Within r²SCAN+rVV10, a surface F atom (bonded to Hf; 0.5 Å below the adsorbate-free surface's top heavy atom) beside intact adsorbed EtOH on fluorinated monoclinic HfO2(-111), with 18.3 F per nm² (coverage 0.76 per nm²) (remark: the surface is metastable, as it has a lower form; a bond of the surface opens) is found to have a bond length F-Hf of 1.91 Å.